DFT results

Q: What does HSE give for Sc$_{2}$GaN$_{3}$ (#139) ((001) plane strained biaxially by -1%)?
A: The lattice constant a is 3.102 Å, the lattice parameter c is 13.24 Å, the ρ$_{calc}$ is 5.257 g/cc, the mean nearest-neighbour distance is 2.158 Å, the shortest Ga–neighbor distance in the first coordination shell is 2.163 Å and the longest Ga–X distance (X = first-shell neighbor) is 2.193 Å.

Q: What does r²SCAN give for VAu4 (C2/m)?
A: The lattice constant a is 9.203 Å, the lattice parameter b is 3.993 Å, the lattice parameter c is 6.515 Å, the ρ$_{calc}$ is 16.38 g/cc, the mean nearest-neighbour distance is 2.832 Å and the lattice parameter β (conventional cell) is 134.7 degrees.